Calculated properties

HSE06 on r2SCAN geometries predicts that an In atom (neighbours O at 2.10, 2.12, 2.13, 2.13 and 2.20 Å; nearest metal Ga at 2.95 Å; 2.36 Å from the defect) at an O vacancy (charge +2; the missing O was bonded to 1 In and 2 Ga; nearest metals Ga at 1.9 Å, Ga at 2.1 Å, In at 2.4 Å, In at 3.4 Å and In at 3.6 Å) in amorphous indium gallium oxide with an atomic In:Ga ratio of 1:1 (remark: such values missed their lab check, which had only other elements; a learned potential made the glass; the sign means little, as η is near 1) has a quadrupole coupling C_Q of ¹¹⁵In of 217 MHz and a field-gradient asymmetry η of 0.95.